Computed values

compound, symmetry, theory, result
Ba₅Pd₂Sb, I4/mcm, r²SCAN, calculated band gap 0.0 eV
Sr₆TiRu₂O₁₂, C2/m, r²SCAN, mean Bader charge (Sr) 1.60 e; mean Bader charge (Ti) 2.29 e; mean Bader charge (Ru) 1.83 e; mean Bader charge (O) -1.29 e
Sr₂Mn₂O₄Te, Pnma, r²SCAN, volume 18 Å³ per atom
C₁₃H₁₂O₄, P2₁, r2SCAN+rVV10, mean Bader basin volume (C) 9.5 Å³; mean Bader basin volume (H) 6.0 Å³; mean Bader basin volume (O) 15.0 Å³
TaVW₂, F4̄3m, r²SCAN, "electrons per atom (filled shells, Ta 5d) 4.1; band centre from the Fermi level (filled shells, Ta 5d) -2.12 eV; electrons per atom (filled shells, V 3d) 3.9; band centre from the Fermi level (filled shells, V 3d) -1.36 eV; electrons per atom (filled shells, W 5d) 5.0; band centre from the Fermi level (filled shells, W 5d) -2.34 eV"
Ti₂TaMo, Immm, r²SCAN, volume 17 Å³ per atom
SrPd5P3, Cmcm, r²SCAN, reflectance (450 nm) 46 %; reflectance (550 nm) 52 %; reflectance (633 nm) 54 %; reflectance (650 nm) 54 %
Ba2InSbSe5, Cmc21, r2SCAN+rVV10, field gradient Vzz (In) 5.96 ×10²¹ V/m²; field gradient's asymmetry (In) 0.76; quadrupole coupling size (In) 111 MHz; highest NQR line (In) 17.7 MHz; field gradient Vzz (Sb) -13.5 ×10²¹ V/m²; field gradient's asymmetry (Sb) 0.08